Compound & Symmetry & System & Functional & Remark & Result \\
\hline
aluminum & Fm-3m & Cu-S complex (substitutional Cu and off-center substitutional S on two Al sites), cell with 108 lattice sites, actual separation 4.34 Å, nominal site separation 3.99 Å, no bridging host atom, S 3-fold coordinated to Al & DFT-r2SCAN & - & shortest S-Al distance 2.39 Å; displacement of S off the lattice site 0.67 Å \\
θ-CuAl2 (101)[010] STGB containing S substituted for Cu & - & solute concentration per unit boundary area: 4.34 nm⁻² & DFT-r2SCAN & a lower structure of the clean boundary exists; the solute changed the boundary's structure & shortest S-Al distance 2.28 Å; Bader charge of the S solute -1.74 e; expansion normal to the boundary, relative to the clean one 0.74 Å \\
S substituting for Sc at the Σ3 (112)[1-10] symmetric tilt grain boundary in L12 Al3Sc & - & solute concentration per unit boundary area: 0.61 nm⁻² & DFT-r2SCAN & - & shortest S-Al distance 2.44 Å; shortest S-Sc distance 2.55 Å; Bader charge of the S solute -1.63 e; expansion normal to the boundary, relative to the clean one 0.05 Å \\